Task: estimate the MACE-MPA-0 (machine-learned potential) result for rhombohedral SnZrMn2O6 [R3, no. 146].
Answer: volume 12.8 Å³/atom

Q: What does PET-OMAD-S+D3(BJ) (machine-learned potential) give for Cd3Se2Te [Cmc21] (-1.2% uniaxial strain along [100])?
A: The lowest optical phonon at the zone centre (negative if imaginary) is 25.50 cm⁻¹.

Q: What does r²SCAN give for rocksalt cesium bromide [Fm-3m, no. 225]?
A: The shear modulus (Hill average) is 5.34 GPa, the Young's modulus (Hill average) is 13.95 GPa, the energy relative to the CsCl type structure is 5.44 meV/atom, the Poisson's ratio (Hill average) is 0.307 and the longitudinal speed of sound in a polycrystal is 2.304 km/s.
Measurements on CsBr (CsCl structure, Pm-3m) find a shear modulus of 8.81 GPa (300 K, Hill average of single-crystal constants, ultrasonic pulse) and a longitudinal speed of sound of 2.464 km/s (polycrystal, derived from elastic constants and density, VRH average). Measurements on CsBr (Pm-3m) find a Poisson's ratio of 0.259 (polycrystal, 300 K, Hill average computed from single-crystal elastic constants). Measurements on CsBr (cubic, Pm-3m) find a Young's modulus of 23 GPa (polycrystal, 293 K).

Q: What does rSCAN give for orthorhombic Ga2Sb3P3As2 [Imm2, no. 44] (remark: doubtful: it includes the strain energy of another functional's geometry)?
A: The energy of formation is -0.05 eV/atom.